Task: estimate the r²SCAN result for Ca3La3Pd4 (space group Amm2).
Answer: NN Pd–Pd separation 2.97 angstrom, distance between the nearest calcium and palladium atoms 3.10 angstrom and distance between the nearest lanthanum and palladium atoms 3.11 angstrom

Q: What does r²SCAN give for AgAcLiGe2 (space group I-4m2, #119)?
A: The N(EF) is 0.26 per eV per atom.

Task: estimate the r2SCAN + SOC result for RbSnF3 (space group Pmmn).
Answer: spin splitting of the valence band 0.00 meV, valence-band linear Rashba/Dresselhaus spin-splitting coefficient 0.00 eV Å, conduction band spin-splitting energy 0.00 meV and conduction-band spin-splitting coefficient α 0.00 eV Å

Task: estimate the r²SCAN result for 2H-Ni7La2.
Answer: Drude plasma frequency 2.17 eV, rms Fermi velocity ⟨v_F²⟩^(1/2) 2.01 ×10⁵ m/s, ρλ 23.4 ×10⁻¹⁶ Ω m², smallest intraband plasma frequency 1.55 eV, Drude plasma energy (maximum over directions) 2.42 eV and ρ0λ along the best axis 19.0 ×10⁻¹⁶ Ω m²

Q: What does r²SCAN give for Ni2LaSrAs2 (space group P-3m1, #164)?
A: The N(EF) is 0.30 per eV per atom.

Task: estimate the r2SCAN+rVV10 shifted to the HSE06 gap result for AlInSe2 (space group Cm, #8).
Answer: theoretical excess of the optical onset over the energy gap 0.78 eV, E_onset (direct absorption, α = 10/μm) 2.10 eV, α at 589 nm (direct transitions only) 10 per μm and photovoltaic efficiency limit of a 0.5 μm film from direct optical transitions 13.0 %

Q: What does r²SCAN give for RhV6As (space group Pm-3, #200)?
A: The absorptive part of the interband relative permittivity at 3 eV is 20 and the absorptive part of the interband relative permittivity at 5 eV is 11.

Task: estimate the r²SCAN result for AgScF5 (space group Immm).
Answer: zz component of the Ag electric-field-gradient tensor in its principal axis system 17.9 ×10²¹ V/m², EFG asymmetry parameter η at the Ag site 0.36, zz component of the Sc electric-field-gradient tensor in its principal axis system 1.62 ×10²¹ V/m², EFG asymmetry parameter η at the Sc site 0.40, magnitude of CQ(Sc) 8.61 MHz and frequency of the uppermost Sc NQR line 1.82 MHz